compound & symmetry & functional & net magnetic moment μ [μ_B/atom] \\
\hline
MnZn2S3 & I-4m2 & r2SCAN+rVV10 & 0.0 \\
Fe4Al13Si4 & F-43m & PBE & 0.0 \\